Calculated properties

When Ta2PdSe6 (C2/m) is calculated with r²SCAN+rVV10, the rigidity modulus is 21 GPa and the Young's modulus E is 55 GPa.

When (SOF3)(BF4) (R3m) is calculated with r²SCAN+rVV10, the rigidity modulus is 7 GPa and the Young's modulus E is 18 GPa.

When Al5CN4 (R3m) is calculated with r²SCAN, the rigidity modulus is 99 GPa and the Young's modulus E is 255 GPa.

We ran r²SCAN+rVV10 on BeZn3Al4Sb4Te4 (Pm) and found that its rigidity modulus is 29 GPa and its Young's modulus E is 75 GPa.

When Zn(C2H3O2)2·2H2O (C2/c) is calculated with r²SCAN+rVV10, the rigidity modulus is 8 GPa and the Young's modulus E is 22 GPa.

When CoBe4Al (F-43m) is calculated with r²SCAN, the rigidity modulus is 176 GPa and the Young's modulus E is 386 GPa.

When DyTa7O19 (P-6c2) is calculated with r²SCAN, the rigidity modulus is 58 GPa and the Young's modulus E is 159 GPa.

We ran r²SCAN on TaWC (P3m1) and found that its rigidity modulus is 173 GPa and its Young's modulus E is 434 GPa.

When Ta3C2N (P63/mmc) is calculated with r²SCAN, the rigidity modulus is 187 GPa and the Young's modulus E is 473 GPa.

We ran r²SCAN on CaLa(O2)2F (P1) and found that its rigidity modulus is 30 GPa and its Young's modulus E is 81 GPa.

When ZnMnS2 (P-4m2) is calculated with r²SCAN+rVV10, the rigidity modulus is 25 GPa and the Young's modulus E is 66 GPa.

When In2N (P-3m1) is calculated with r²SCAN, the rigidity modulus is 30 GPa and the Young's modulus E is 79 GPa.

We ran r²SCAN on L12 Co3Pt and found that its rigidity modulus is 101 GPa and its Young's modulus E is 260 GPa.

We ran r²SCAN+U on CoTiTa2O8 (Cmmm) and found that its rigidity modulus is 99 GPa and its Young's modulus E is 256 GPa.

When La8Mg2P3S6 (P2/m) is calculated with r²SCAN+rVV10, the rigidity modulus is 46 GPa and the Young's modulus E is 116 GPa.

We ran r²SCAN on Li2C6H2O4·2H2O (C2/m) and found that its rigidity modulus is 17 GPa and its Young's modulus E is 43 GPa.